Computed values

| Crystal | Case | Theory | Remark | Result |
|---|---|---|---|---|
| freestanding HfO2 membrane with (010) faces and 4 cation layers, derived from the antipolar orthorhombic Pbca polymorph | indexed with a = 10.0 Å, b = 5.2 Å, c = 5.0 Å, no adsorbates | HSE06 on r²SCAN+rVV10 geometries | not checked against measurements; it may have no barrier to the lower form; only metastable; the k-mesh can miss a band edge | VBM depth below the mean vacuum level of the two faces 9.09 eV; electron affinity averaged over both surfaces 3.90 eV; computed band-gap energy (counting any surface states) 5.2 eV |
| slab model of the tetragonal ZrO2 (101) surface (P42/nmc, free-standing, 5 cation layers) | Miller indices referred to a 3.6 × 3.6 × 5.2 Å cell, 6 H2O adsorbed per 45 Å² surface cell on each side | one-shot HSE06 on r²SCAN+rVV10 orbitals and geometries | this method missed its lab check; some molecules are loosely bound and turn easily; sensitive to the arrangement of H; the k-mesh can miss a band edge | ionization energy (IE) from the bulk VBM to the mean vacuum level of the two faces 6.51 eV |
| unsupported (100) slab of rutile TiO2 (space group P42/mnm) containing 8 cation layers | clean surface | one-shot HSE06 on r²SCAN+rVV10 orbitals and geometries | not checked against measurements; the k-mesh can miss a band edge | VBM depth below the mean vacuum level of the two faces 8.52 eV |
| a free-standing (010) film of 6 cation layers cut from polar orthorhombic (Pca21) Hf0.5Zr0.5O2 | polar axis c, Hf and Zr in alternate planes, with 4 H2O taken up on each face per 27 Å² cell | r²SCAN+rVV10 | not checked against measurements; some molecules are loosely bound and turn easily; sensitive to the arrangement of H; the k-mesh can miss a band edge | VBM depth below the mean vacuum level of the two faces 7.74 eV; electron affinity averaged over both surfaces 3.20 eV; computed band-gap energy (counting any surface states) 4.5 eV |
| cubic MgO (110) slab model (rock salt, Fm-3m, 10 cation layers, no substrate) | (2×2) surface cell, 2 × (O → NH) substitution per face per 50 Å² | r²SCAN+rVV10 | the same calculation in HSE06 missed its lab check; sensitive to the arrangement of H; the k-mesh can miss a band edge | ionisation energy from the bulk band edge (face with the higher vacuum level) 6.09 eV; ionisation energy I from bulk E_v at the face with lower E_vac 5.87 eV |
| unsupported (001) thin film of β-phase (C2/m) Ga2O3 with a thickness of 2 cation layers | indexed with a = 12.2 Å, b = 3.0 Å, c = 5.8 Å, no adsorbates | one-shot HSE06 on r²SCAN+rVV10 orbitals and geometries | not checked against measurements; the film left that phase as it relaxed, and what it became depends on the search; the k-mesh can miss a band edge | VBM depth below the mean vacuum level of the two faces 7.96 eV; electron affinity averaged over both surfaces 4.83 eV; computed band-gap energy (counting any surface states) 3.1 eV |
| unsupported (001) slab of rutile GeO2 (space group P42/mnm) containing 3 cation layers | adsorbate-free, no symmetry breaking allowed | HSE06 on r²SCAN+rVV10 geometries | this method missed its lab check; keeps its phase only while its symmetry is held; the k-mesh can miss a band edge | ionization energy (IE) from the bulk VBM to the mean vacuum level of the two faces 8.66 eV |
| freestanding GaN thin film with (10-10) orientation and 6 cation layers derived from the wurtzite structure (P63mc) | clean surface | one-shot HSE06 on r²SCAN+rVV10 orbitals and geometries | not checked against measurements; the k-mesh can miss a band edge | VBM depth below the mean vacuum level of the two faces 6.50 eV; electron affinity averaged over both surfaces 3.63 eV; computed band-gap energy (counting any surface states) 2.9 eV |
| a free-standing (10-10) film of 6 cation layers cut from wurtzite (P63mc) AlN | at -2% biaxial strain, bare | r²SCAN+rVV10 | not checked against measurements; the k-mesh can miss a band edge | VBM depth below the mean vacuum level of the two faces 5.95 eV; electron affinity averaged over both surfaces 2.72 eV; computed band-gap energy (counting any surface states) 3.2 eV |
| free-standing (001) slab of monoclinic (P21/c) HfO2 with 6 cation layers | 2×1 cell, bare, doped with 2 Y for Hf and 1 O vacancy per 53 Å² cell, dopants in the outermost cation layer | one-shot HSE06 on r²SCAN+rVV10 orbitals and geometries | not checked against measurements; the k-mesh can miss a band edge | ionization energy (IE) on the side nearer the dopant atoms 7.42 eV; E_vac − E_VBM at the far surface 8.12 eV; dopant-side electron affinity 2.41 eV; surface electron affinity on the side of the slab furthest from the dopant atoms 3.11 eV; computed band-gap energy (counting any surface states) 5.0 eV |
| freestanding (100)-oriented ZrO2 thin film 6 cation layers thick, cut from the ferroelectric orthorhombic Pca2_1 phase | polar axis c, 1×2 cell, bare, doped with 1 Si for Zr per 51 Å² cell, dopants in the middle layers | one-shot HSE06 on r²SCAN+rVV10 orbitals and geometries | not checked against measurements; includes the doped film's leaving its phase; the k-mesh can miss a band edge | IE (higher-E_vac face) 8.40 eV; IP (surface with the lower vacuum level) 8.36 eV; depth of the conduction band minimum below the higher of the two surface vacuum levels 3.25 eV; electron affinity of the surface with the lower vacuum level 3.21 eV; computed band-gap energy (counting any surface states) 5.2 eV |
| free-standing (100) film of 8 cation layers cut from body-centred tetragonal (P42/mnm) ZnO | indexed with a = 5.5 Å, b = 5.5 Å, c = 3.3 Å, no adsorbates | one-shot HSE06 on r²SCAN+rVV10 orbitals and geometries | this method missed its lab check; the k-mesh can miss a band edge | ionization energy (IE) from the bulk VBM to the mean vacuum level of the two faces 7.17 eV |